Simulation summary

[TASK on r2SCAN geometries] cubic BN (F-43m) with Si on 6.25% of the N sites (5.3×10²¹ cm⁻³), periodic array of neutral dopants, at the undoped r2SCAN lattice, site symmetry -43m, no spin-orbit coupling (remark: not checked against measurements; another form is close in energy, and other methods may prefer it; its carriers are neither clearly free nor bound; the valence band edge is ill-defined): theoretical mean energy of the lowest majority-spin impurity band in the gap (above the valence band edge) = 1.16 eV, theoretical bottom of the lowest majority-spin impurity band in the gap (above the valence band edge) = 0.96 eV, theoretical top of the lowest majority-spin impurity band in the gap (above the valence band edge) = 2.01 eV, filling of the lowest majority-spin impurity band in the gap = 100 %, share on Si of the lowest majority-spin impurity band in the gap = 28 %, share on Si's neighbors of the lowest majority-spin impurity band in the gap = 34 %